Simulation summary

At the r2SCAN, from the optical spectrum level, monoclinic molybdenum dioxide shows a free-carrier plasma frequency ωp of 2.44 eV.
At the r²SCAN level, the sodium barium strontium hydride Na2BaSrH6 in R3, No. 146 shows an elastic shear modulus of 15.5 GPa and a Young's modulus of 37.1 GPa.
According to r²SCAN, dicalcium plumbide in P6_3/mmc, No. 194 has a ρ of 5.15 g/cm^3, a formation energy ΔEcp relative to the most competing phases of 21 meV/atom, an E_coh of 3.02 eV/atom and an electronic DOS g(EF) of 0.10 per eV per atom.
According to HSE06+D3, the silver mercury gallium telluride AgHgGaTe3 in Cm, No. 8 has a total magnetic moment per atom of 0.00 μB per atom.
According to r2SCAN, at 0 K, by one route, silver tetraiodomercurate in P2_1, No. 4 has a spontaneous polarization of 15.4 μC/cm2.
At the HSE level, zinc tin nitride in Pmc2_1, No. 26 shows a total magnetic moment per atom of 0.00 μB per atom.
According to r²SCAN, the thallium strontium chloride Tl2SrCl4 in I4/mmm, No. 139 has a static dielectric constant of 13.2.
According to r2SCAN+rVV10, Mg(SeCN)2 in C2/m, No. 12 has a total magnetic moment per atom of 0.00 μB per atom.
According to r2SCAN with independent particles and r2SCAN's gap, TlAu(CN)4 in C2/m, No. 12 (gap: own, wavelength: 589, thickness: 500) has a high-frequency dielectric constant ε∞ in the independent-particle approximation of 3.26.
At the r2SCAN+rVV10 level, Ge2O3 in R-3, No. 148 shows a ρ of 4.86 g/cm^3, a formation energy ΔEcp relative to the most competing phases of 105 meV/atom and an E_coh of 4.94 eV/atom.
According to r²SCAN, the thallium niobium sulfide Tl3NbS4 in I-43m, No. 217 has a V/N of 28.9 Å³ per atom.
According to r²SCAN, the Ca-Ga-Al compound CaGaAl in P-6m2, No. 187 has a V/N of 22.8 Å³ per atom.